DFT results

## AgCu2O4 in C2/c, Cd substituting for Cu, 1 in 8
r2SCAN+SOC results
density of states within about 0.4 eV of the Fermi energy: 0.355 states/eV per atom